We ran PBEsol on Ba2MnVSb4 (I-4m2) (+1.5% biaxial strain parallel to (001)) (remark: not the ground state) and found that its strain normal to the (001) plane is -1.564 %.